DFT results

Crystal; Symmetry; Case; Functional; Result
orthorhombic Y2Cu4AlGe3; C222; Sn substituting for Ge (5-fold site), sublattice concentration 1/9; DFT-HSE06; DOS within ~0.4 eV of E_F 0.265 states/eV per atom
(110) tetragonal Sc4PdAg3 surface; P4/mmm; 4.7 Å thick; DFT-r2SCAN; surface formation energy 1.22 J/m^2
tetragonal Ni3Sn; I4/mmm; Bi substituting for Sn, sublattice concentration 1/8; DFT-r2SCAN; substitutional energy 1.38 eV
Ge5Si2C; Cmm2; neutral Ge vacancy (site 3 of 3), 32-atom cell, from the pure elements; PET-OMat-S (machine-learned potential); formation enthalpy 1.37 eV